NaZn2AlSe4 (space group I-42m) was studied in PET-OMat-S (machine-learned potential), where its shear modulus (Hill average) equals 15.74 GPa, its Young's modulus (Hill average) equals 42.36 GPa, its elastic constant C11 equals 63.61 GPa, its elastic constant C12 equals 36.55 GPa, its elastic constant C13 equals 39.38 GPa and its elastic constant C33 equals 53.88 GPa.

Sc$_2$InGaO$_6$ (space group #146) was studied in GGA-PBEsol, where its shear modulus (Hill average) equals 73.66 GPa, its Young's modulus (Hill average) equals 195.2 GPa, its elastic constant C11 equals 309.2 GPa, its elastic constant C12 equals 162.1 GPa and its elastic constant C13 equals 123.2 GPa.

Within PET-OMAD-S (machine-learned potential), BaRh3Cd2 (space group P6/mmm) is found to have a shear modulus (Hill average) of 49.54 GPa, a Young's modulus (Hill average) of 128.9 GPa, an elastic constant C11 of 156.3 GPa, an elastic constant C12 of 69.63 GPa, an elastic constant C13 of 78.18 GPa and an elastic constant C33 of 225.0 GPa.

Within PET-OMat-S (machine-learned potential), CaAuZn$_2$Ge (space group #107) is found to have a shear modulus (Hill average) of 22.40 GPa, a Young's modulus (Hill average) of 60.43 GPa, an elastic constant C11 of 88.60 GPa, an elastic constant C12 of 42.67 GPa, an elastic constant C13 of 60.78 GPa and an elastic constant C33 of 107.4 GPa.